First-principles data

- SbOSe (C2/m, monoclinic): the Bethe-Salpeter equation (on r2SCAN's bands) E_b^BSE (lowest singlet exciton) 0.241 eV, E(first non-dark singlet) − E(S_1) 0.000 meV, energy of the lowest singlet exciton relative to the lowest triplet 264.5 meV
- BPH4 (Pmn21, orthorhombic): the Bethe-Salpeter equation (on r2SCAN's bands) E_b^BSE (lowest singlet exciton) 1.146 eV, energy of the first bright exciton relative to the lowest singlet exciton 16 meV, E(first non-dark singlet) − E(S_1) 16 meV, total oscillator strength of the first bright excitonic transition 11.78 per nm³, oscillator strength f of the lowest-energy bright exciton, maximized over light polarization 35.3 per nm³, energy of the lowest singlet exciton relative to the lowest triplet 290.0 meV
- K2(NO3)(N3) (Pmn21, orthorhombic): the Bethe-Salpeter equation (on r2SCAN's bands) E_b^BSE (lowest singlet exciton) 3.595 eV, energy of the lowest singlet exciton relative to the lowest triplet 411.2 meV, oscillator strength f of the lowest-energy bright exciton, maximized over light polarization 0.9 per nm³, total oscillator strength of the first bright excitonic transition 0.30 per nm³, E(first non-dark singlet) − E(S_1) 2019 meV, energy of the first bright exciton relative to the lowest singlet exciton 2073 meV
- (As2)(As4S4) (P-4m2, tetragonal): the Bethe-Salpeter equation (on r2SCAN's bands) E_b^BSE (lowest singlet exciton) 0.229 eV, E(first non-dark singlet) − E(S_1) 0.000 meV
- C8H8BNF2 (P21, monoclinic): the Bethe-Salpeter equation (on r2SCAN's bands) E_b^BSE (lowest singlet exciton) 1.274 eV, energy of the first bright exciton relative to the lowest singlet exciton 0.000 meV, E(first non-dark singlet) − E(S_1) 0.000 meV, total oscillator strength of the first bright excitonic transition 0.64 per nm³, oscillator strength f of the lowest-energy bright exciton, maximized over light polarization 1.9 per nm³, energy of the lowest singlet exciton relative to the lowest triplet 1283.5 meV
- tricalcium divanadate (Ca3V2O8) (C2/m, monoclinic): the Bethe-Salpeter equation (on r2SCAN's bands) E_b^BSE (lowest singlet exciton) 1.945 eV, energy of the lowest singlet exciton relative to the lowest triplet 312.5 meV, oscillator strength f of the lowest-energy bright exciton, maximized over light polarization 1.8 per nm³, total oscillator strength of the first bright excitonic transition 0.59 per nm³, E(first non-dark singlet) − E(S_1) 0.000 meV, energy of the first bright exciton relative to the lowest singlet exciton 343 meV
- CuAl3O2N2 (P-3m1): the Bethe-Salpeter equation (on r2SCAN's bands) E_b^BSE (lowest singlet exciton) 0.640 eV, energy of the lowest singlet exciton relative to the lowest triplet 133.4 meV, oscillator strength f of the lowest-energy bright exciton, maximized over light polarization 12.3 per nm³, total oscillator strength of the first bright excitonic transition 8.22 per nm³, E(first non-dark singlet) − E(S_1) 0.000 meV, energy of the first bright exciton relative to the lowest singlet exciton 0.000 meV
- Ca4CoHf5Ti5SbO28 (P1, triclinic): the Bethe-Salpeter equation (on r2SCAN's bands) E_b^BSE (lowest singlet exciton) 2.091 eV, E(first non-dark singlet) − E(S_1) 1764 meV, energy of the lowest singlet exciton relative to the lowest triplet 681.7 meV
- Na4CoGa3O8 (R-3m, rhombohedral): the Bethe-Salpeter equation (on r2SCAN's bands) E_b^BSE (lowest singlet exciton) 2.568 eV, E(first non-dark singlet) − E(S_1) 2119 meV, energy of the lowest singlet exciton relative to the lowest triplet 714.8 meV
- CrKr2F10 (R-3m, rhombohedral): the Bethe-Salpeter equation (on r2SCAN's bands) E_b^BSE (lowest singlet exciton) 3.465 eV, energy of the first bright exciton relative to the lowest singlet exciton 1460 meV, E(first non-dark singlet) − E(S_1) 753 meV, total oscillator strength of the first bright excitonic transition 0.20 per nm³, oscillator strength f of the lowest-energy bright exciton, maximized over light polarization 0.3 per nm³, energy of the lowest singlet exciton relative to the lowest triplet 602.4 meV
- Rb2Li2Mg3H5F5 (Immm, orthorhombic): the Bethe-Salpeter equation (on r2SCAN's bands) E_b^BSE (lowest singlet exciton) 0.963 eV, energy of the lowest singlet exciton relative to the lowest triplet 532.9 meV, oscillator strength f of the lowest-energy bright exciton, maximized over light polarization 8.4 per nm³, total oscillator strength of the first bright excitonic transition 2.82 per nm³, E(first non-dark singlet) − E(S_1) 0.000 meV, energy of the first bright exciton relative to the lowest singlet exciton 0.000 meV
- Be4Si11H21 (P-1, triclinic), gap: HSE06: the Bethe-Salpeter equation (on r2SCAN's bands) E_b^BSE (lowest singlet exciton) 0.635 eV, energy of the first bright exciton relative to the lowest singlet exciton 43 meV, E(first non-dark singlet) − E(S_1) 43 meV, total oscillator strength of the first bright excitonic transition 2.24 per nm³, oscillator strength f of the lowest-energy bright exciton, maximized over light polarization 6.7 per nm³, energy of the lowest singlet exciton relative to the lowest triplet 139.1 meV